Y6WO12 (R-3), +2% uniaxial strain along [0001]; HSE12s (remark: doubtful: the step to a band edge, which was taken from another method's bands, may not hold here); calculated band-gap energy: 4.79 eV
GeAsS3 (C2/m); HSE06; calculated lowest direct bandgap: 2.441 eV; median photon energy hν for optical transitions: 4.967 eV
gray arsenic (R-3m), +1.2% (0001) biaxial strain; r²SCAN+D3(BJ); E(ε) − E(0): 2.881 meV/atom; mean in-plane stress σ∥ (positive = tensile): 1.745 GPa
ScAs (P63/mmc); r2SCAN; ΔEf: -1.53 eV/atom; vs experiment: ScAs (NaCl type, Fm-3m): formation enthalpy = -272.7 kJ/mol (298 K)
Mg2RuCu (P4/mmm), +1% (110) biaxial strain; r2SCAN; out-of-plane strain normal to (110): -0.811 %
Ta5Cu (C2/m), fixed Mo5Cu cell; r2SCAN; density of electronic states g(E) within roughly 0.2 eV on either side of the Fermi level: 0.791 states/eV per atom
ScC2 (C2/m); r²SCAN+SOC; calculated band-gap energy: 0.00 eV
WNi5Al4 (P4/mmm); r2SCAN; atomic volume: 12.0 Å³/atom
HfPdPb (F-43m); HSE06; bulk modulus: 125 GPa
PbMg7S6Se2 (P3m1); HLE16 (remark: doubtful); hole effective mass (harmonic mean over directions): 6.673 m_0
tin(II) sulfide (SnS) (Amm2); r²SCAN+rVV10; density of electronic states g(E) within roughly 0.2 eV on either side of the Fermi level: 0.043 states/eV per atom
Ga6PAs5 (Cm), -3% (010) biaxial strain; PBEsol; calculated band-gap energy: 0.65 eV